SiGe (F-43m) with 6.25% of the Ge atoms replaced by Zn (1.5×10²¹ cm⁻³), ordered alloy supercell, periodic charge-neutral doping, pristine r2SCAN lattice constants, SOC not included | TASK on r²SCAN geometries (remark: not checked against measurements) | doping shift ΔEv of the lowest-energy component of the split VB edge: -0.934 eV | weight of the lowest split VBM level in the spectral function: 12 % | Ev(doped) − Ev(undoped) for the second-lowest sublevel of the split edge: 0.421 eV | spectral weight of the second-lowest sublevel of the split valence band edge: 86 %
quartz (O₂Si) [P3₂21, No. 154], Ga incorporated on the Si sublattice complexed with Ge incorporated on the Si sublattice, charge +1, spin 1, about C1 symmetry, nucleus: Si with 4 O at 1.58 to 1.70 Å, 3.57 Å from the atom with the most spin | r²SCAN on HSE06 geometries (remark: the isotropic part lacks core polarization) | isotropic part of the ²⁹Si hyperfine tensor: 14.6 MHz | anisotropic part b of the silicon-29 hyperfine interaction (where A∥ = a + 2b): 0.27 MHz
a shorted capacitor of wurtzite Al0.67Sc0.33N (0001) between Rh(111) electrodes, 8 cation planes thick, ordered alloy with zigzag chains of the rarer cation, fcc Rh strained to fit the film, abrupt single-domain model, polarized from bottom to top, with one N moved from the film's outermost layer into the electrode at the top interface, one per 83 Å², neutral cell, planes counted from the interface that the polarization points away from | r²SCAN+rVV10 (remark: not checked against measurements) | local cation–anion polar displacement normal to the interface at cation plane 1: 0.46 angstrom | local cation–anion polar displacement normal to the interface at cation plane 2: 0.49 angstrom | local cation–anion polar displacement normal to the interface at cation plane 3: 0.49 angstrom | local cation–anion polar displacement normal to the interface at cation plane 4: 0.49 angstrom | local cation–anion polar displacement normal to the interface at cation plane 5: 0.49 angstrom | local cation–anion polar displacement normal to the interface at cation plane 6: 0.49 angstrom
initially bare Al(110), then modified (added Br: 4.4 per nm²), recoil ejection of AlBr from the surface, kick along the outward normal to the group AlBr as a whole with ligands that it shared with its neighbours, which has 7 Al-Al and 1 Br-Al bonds to the surface and whose Al lies 2.40 Å below the highest atom, 0.90 nm² cell at 0 K, one trajectory after a recoil of 2.917 eV | r²SCAN molecular dynamics | potential energy change at 23.44 fs: 0.44 eV | potential energy change at 50.71 fs: 0.99 eV | potential energy change at 77.98 fs: 1.31 eV | potential energy change at 116.94 fs: 1.67 eV | potential energy change at 159.8 fs: 1.99 eV | potential energy change at 210.44 fs: 2.05 eV
clean GaN(101̄0) surface, ordered monolayer of the carboxylic acid C13H23F3O2 (R-COOH → RCOO* + H*, R = 12,12,12-trifluorododecyl, H* on a surface anion) | rev-vdW-DF2 (remark: this kind of calculation missed its lab check) | molecular areal density of lowest energy per molecule (candidates 2.43, 3.04 and 4.06): 3.04 molecules/nm²
amorphous In-Zn oxide (In:Zn = 1:1), O atom (bonded to 3 In and 1 Zn; 3.69 Å from the defect) at interstitial H (charge -1; as a hydroxyl; nearest metals Zn at 2.5 Å, In at 2.6 Å, In at 2.8 Å, Zn at 2.8 Å and In at 3.5 Å) | HSE06 on r²SCAN geometries (remark: such values missed their lab check; a learned potential made the glass; it may ionize in a larger cell; metals trap two of the electrons, and in HSE06 such forms are almost never as stable as charge +1; includes a lasting rearrangement of the glass) | NQCC C_Q for ¹⁷O: 3.09 MHz
CoSi2 [Fm-3m], free-standing 1.13 nm thick (110) film, 6 atomic layers, with 5 Cl atoms/nm² adsorbed in an ordered layer on the top face, 300 K, current along [1-10] | RPBE on rescaled r²SCAN geometries (remark: not checked against measurements) | width-normalized ballistic conductance: 8.24 G₀/nm | ballistic Landauer conductance per cross-sectional area G/A: 0.559 ×10¹⁵ S/m² | specific ballistic conductance (G/A) divided by its bulk value: 0.714 | conductivity relative to bulk at the same constant relaxation time: 0.535 | ballistic conductance normalized to the clean-film value in the same crystallographic direction: 0.875
amorphous oxide of In and Zn in the atomic ratio 5:1, O atom (bonded to 2 In and 1 Zn; 3.96 Å from the defect) at an O vacancy holding two H (charge 0; as two H on metals; the missing O was bonded to 3 In; nearest metals In at 1.8 Å, In at 2.3 Å, In at 2.4 Å, In at 3.1 Å and In at 3.3 Å) | r2SCAN (remark: not checked against measurements; a learned potential made the glass; with the core hole its sign may differ) | O 1s XPS binding energy shift (initial-state approximation) referenced to the mean of all O sites in the defect-free film: -0.22 eV | change in the atom's initial-state O 1s binding energy on introducing the defect: -0.09 eV
reaction H₂* → 2 H* on Al/Rh-terminated RhAl(110) precovered with 4.9 I per nm², 1.01 nm² of surface per periodic cell | harmonic transition-state theory on RPBE//rev-vdW-DF2 | log10 of the forward rate constant in s⁻¹ at 200 °C: 13.0 | log10 of the forward rate constant in s⁻¹ at 300 °C: 13.1 | log10 of the forward rate constant in s⁻¹ at 400 °C: 13.1 | log10(k_rev/s⁻¹) at 300 °C, per site at unit coverages: 8.9 | log10 of the probability of reaction per impinging gas molecule at 300 °C, provided the layer does not block it: -2.8
substrate-free ZrO₂ film 6 cation layers thick, cut parallel to the (010) plane of the non-polar Pbcn crystal, orientation given for a 5.0 × 5.6 × 5.2 Å bulk cell, each surface carrying 2 adsorbed H₂O per 26 Å² | one-shot HSE06 on r²SCAN+rVV10 orbitals and geometries (remark: not checked against measurements) | energy of the parent bulk crystal relative to the bulk monoclinic (P21/c) phase: 108.6 meV per cation
[TiF₄(OH)(H₂O)]2- in aqueous media, octahedral, S = 1/2 | B3LYP-D4/C-PCM with no outer waters | length of the O–H bond to the most positive H atom: 0.970 angstrom | zero-point energy: 112.4 kJ mol⁻¹ | number of atoms coordinated to Ti: 6
clean Ir(111), band of the symmetric C-H stretch of CH3 bonded to C (one mode per cell) at the reacting site after the step Ru(EtCp)2 → C14H17Ru* + H* (Ru(EtCp)2 dissociates at a C-H bond of an ethyl's CH3), cell covering 1.0 square nanometres | PBEsol (remark: such values missed their lab check in r2SCAN+rVV10; the product may have lower forms) | harm. freq.: 2932 1/cm
As on Al's site near the interface of Al2O3 on cation-terminated In0.5Ga0.5As(001), 1.5 Å into the amorphous Al2O3 from interface 1, the upper cation-terminated (001) face of In0.5Ga0.5As against Al2O3, at a site bonded to 4 O | TASK (remark: one site in one model; one charge is only metastable; includes a wider rearrangement of the stack; not converged with the cell's size; the same calculation in HSE06 missed its lab check) | thermodynamic charge transition level ε(0/-2) referenced to the In₀.₅Ga₀.₅As valence band maximum: 1.55 eV | thermodynamic charge transition level ε(-1/-2) referenced to the In₀.₅Ga₀.₅As valence band maximum: 1.58 eV
amorphous phase of In-Ga-Zn-O with 1:2:1 cation stoichiometry, Ga atom (neighbours O at 1.83, 1.84 and 1.89 Å; H at 1.63 Å; nearest metal In at 2.94 Å; 1.63 Å from the defect) at an O vacancy holding one H (charge 0; as H on metal; the missing O was bonded to 2 In and 1 Ga; nearest metals Ga at 2.0 Å, In at 2.1 Å, In at 2.2 Å, In at 3.2 Å and Zn at 3.3 Å) | r2SCAN (remark: a learned potential made the glass; it may ionize in a larger cell; this form is never the stable one in HSE06) | integrated s spin density within the atom's PAW sphere: 0.021 electrons | α minus β p-electron population in the atom's PAW sphere: 0.030 electrons | d spin density integrated over the atom's PAW sphere: 0.004 electrons
gaseous InH2Et, name: ethyldihydridoindium | G0W0@ωB97X-D3(BJ)//ωB97X-D3(BJ) (remark: not checked against measurements) | vertical ionization energy from occupied level 2 (counted from the HOMO, degenerate levels as one): 10.4 eV | vertical ionization energy from occupied level 3 (counted from the HOMO, degenerate levels as one): 12.6 eV | vertical ionization energy from occupied level 4 (counted from the HOMO, degenerate levels as one): 12.9 eV | vertical ionization energy from occupied level 5 (counted from the HOMO, degenerate levels as one): 13.7 eV | vertical ionization energy from occupied level 6 (counted from the HOMO, degenerate levels as one): 14.8 eV | vertical ionization energy from occupied level 7 (counted from the HOMO, degenerate levels as one): 15.2 eV
3R-MoS₂ [R3m, No. 160], Li at an interstitial site | DD-RSH-CAM + a hydrogenic model with r²SCAN's band mass (remark: a lower state may be missing; this method missed its lab check) | (1+/0) defect level above the top of the valence band: 1.25 eV | (1+/0) defect level below the bottom of the conduction band: 0.08 eV
amorphous oxide of Ga and Zn in the atomic ratio 1:2, Ga atom (with a share of the trapped electrons; neighbours O at 1.87, 1.91 and 1.98 Å; nearest metal Zn at 2.37 Å; 2.91 Å from the defect) at interstitial H (charge -1; as a hydroxyl; nearest metals Zn at 2.3 Å, Zn at 2.4 Å, Zn at 2.4 Å, Zn at 2.7 Å and Ga at 2.9 Å) | HSE06 on r²SCAN geometries (remark: such values missed their lab check; a learned potential made the glass; it may ionize in a larger cell; metals trap two of the electrons, and in HSE06 such forms are almost never as stable as charge +1; includes a lasting rearrangement of the glass) | ⁷¹Ga quadrupole coupling constant (C_Q): 17.0 MHz | EFG asymmetry parameter η: 0.78
the aqueous cleavage of the Si-O bond of Si(OH)2F-OH by HF with HCl, 3 further explicit waters, etchant at 1 mol/L, its parts already together, associative path | r²SCAN-D4/SMD//B3LYP-D4 (remark: this method missed its lab check; the change with temperature is unreliable) | common logarithm of the transition-state theory (TST) rate per bond per second with 1 molar pre-associated etchant at 80 °C: 5.3
amorphous sp²-bonded BN, reaction B-N + H2S → B-SH + H-N of one molecule with one B-N bond, lowest found in a search over such bonds | rev-vdW-DF2 on r²SCAN+rVV10 geometries (remark: barely checked against measurements; the glass is a bond-switching model; probably about 0.2 eV too low, to judge by coupled cluster on molecules) | ETS (vs. free gas + empty glass): -0.10 eV
an extra Ti atom in porous organosilicate glass (SiCOH) with two methyl groups to three Si, charge +1, mean over cells | r2SCAN (remark: the glass is a bond-switching model) | Bader charge of Ti at the start of migration: 1.78 e | total magnetic moment in the initial state of migration: 1 μ_B | nearest-neighbour distance of Ti in the initial state of migration: 1.74 angstrom | glass strain energy at the initial minimum of the migration path: 6.46 eV
initially clean Ru(101̄0) after adsorption of 17.4 Br atoms per nm², reaction HBr(g) → Br(surface) + 1/2 H2(g), simulation cell with a 0.92 nm² cross-section parallel to the surface | r²SCAN+rVV10 (remark: this method missed its lab check; a lower structure may exist; a rebuilt layer, which a real surface needn't reach; its electronic state is in doubt; r2SCAN+rVV10's magnetism here may be an artefact) | average reaction energy from zero to this coverage: -0.84 eV
Si₂Ti [Cmcm, No. 63], Pd in solid solution, chemical potentials bounded by the elemental phases or spontaneous vacancy formation, competing compounds not considered | optB86b-vdW on r²SCAN geometries (remark: not checked against measurements) | activation energy for interstitial diffusion at equilibrium under Ti-rich conditions, referenced to the most stable site: 5.53 eV | activation energy for interstitial diffusion at equilibrium under Si-rich conditions, referenced to the most stable site: 4.68 eV
Al₂Pt [Fm3̄m, No. 225], unsupported (100) film with a thickness of 3.15 nm, made, 21 atomic planes thick, aluminum outermost on each side | PBEsol + non-self-consistent spin-orbit coupling on rescaled r²SCAN geometries | DOS at EF: 0.370 states/(eV atom)
alpha-Al₂O₃, Cu at an interstitial site, spin-polarized, total moment 0 μB at charge state +1 and 1 μB at charge state 0 | HISS + one-dimensional multiphonon theory with HSE06 coupling (remark: one charge is never the lowest (negative U); from an extrapolated curve; other routes probably dominate; such values missed their lab check badly, and real capture can be far faster) | direct multiphonon electron capture cross-section at 300 K, charge state +1: 3.1e-15 cm²
hydrogen interstitial (H_i) in a-In-Ga-Zn-O with In:Ga:Zn = 3:1:1, model 3 (168 atoms/cell) | HISS + transition-state theory with r²SCAN prefactors (remark: a learned potential made the glass; the activation energy is too high, to judge by measurements; corrected for the glass's own relaxation) | log10(D [cm²/s]) (q = +1, T = 100 °C): -19.3 | log10(D [cm²/s]) (q = +1, T = 200 °C): -15.2 | log10(D [cm²/s]) (q = +1, T = 300 °C): -12.6
Al2SbAs [P-4m2], Zn on Al's site, an ordered alloy, with the pure elements as reservoirs | HSE06 (remark: not checked against measurements) | defect formation energy at mid-gap: 0.63 eV | most stable charge state with the Fermi level at midgap: -1 e | defect formation energy of the -1 charge state for EF at the valence band edge: 1.30 eV
β-Ga2O3 [C2/m], Mg on Ga's site next to Si on Ga's site, in its lowest form at each charge | HSE06 (remark: the supercell may bias an open shell's anisotropy; not checked against measurements) | variation in defect formation energy with Fermi level at the top of the valence band, charge state +1, isotropic volume change of -1.5%: -14 meV | variation in defect formation energy with Fermi level at the top of the valence band, charge state +1, isotropic volume change of +1.5%: 7 meV | strain-induced shift in formation energy under -2% in-plane biaxial strain on (001), q = +1, EF = E_VBM: -8 meV | strain-induced shift in formation energy under +2% in-plane biaxial strain on (001), q = +1, EF = E_VBM: 86 meV | formation energy relative to the unstrained crystal at -1% strain under [100] uniaxial stress, charge +1, Fermi energy at the valence band edge: 7 meV | formation energy relative to the unstrained crystal at +1% strain under [100] uniaxial stress, charge +1, Fermi energy at the valence band edge: -6 meV
amorphous oxide of In and Zn in the atomic ratio 2:1, In atom (bonded to 6 O; 2.68 Å from the defect) at an O vacancy holding two H (charge +2; as one H on metal and a hydroxyl; the missing O was bonded to 4 In; nearest metals In at 1.9 Å, In at 2.4 Å, In at 2.5 Å, In at 2.9 Å and Zn at 3.5 Å) | HSE06 on r²SCAN geometries (remark: such values missed their lab check, which had only other elements; a learned potential made the glass) | C_Q(¹¹⁵In): 315 MHz
vapor-phase Si₂H₆ addition to VOCl₃ producing V(SiH₃O)(SiH₃)Cl₃ | PW6B95-D3(BJ)//ωB97X-D3(BJ) (remark: not checked against measurements) | activation enthalpy at 298 K relative to the separated reactants on the singlet surface: 97.8 kJ mol⁻¹
amorphous oxide of In and Ga in the atomic ratio 1:5, O atom (of a hydroxyl; neighbours Ga at 1.88 Å (which has 4 O), In at 2.14 Å (6 O); H at 0.973 Å; 0.97 Å from the defect) at interstitial H (charge +1; as a hydroxyl; nearest metals Ga at 2.4 Å, Ga at 2.6 Å, In at 2.7 Å, Ga at 2.9 Å and Ga at 3.6 Å) | r²SCAN with a full core hole (remark: such values missed their lab check; a learned potential made the glass) | O K-edge absorption onset shift relative to the same atom without the defect: 1.63 eV | O K-edge absorption centroid shift relative to the same atom without the defect: 0.70 eV
diamond cubic Si [Fd-3m], Au on Si's site next to interstitial Li, charge 0, spin 1, about C3v symmetry | PBEsol on HSE06 geometries (remark: the ground state is unsure) | combined contribution of all gold atoms to the net spin magnetisation: 0.29 electrons | combined contribution of all lithium atoms to the net spin magnetisation: 0.03 electrons | combined contribution of all silicon atoms to the net spin magnetisation: 1.68 electrons
an extra Ir atom in amorphous SiO2 with one OH group to six Si, charge +2, Fermi level at mid-gap, mean over cells' lowest sites | PBEsol on r²SCAN geometries (remark: not checked against measurements; the glass is a bond-switching model) | solution energy referenced to bulk Ir: 7.40 eV | solution energy relative to an isolated Ir atom: -0.98 eV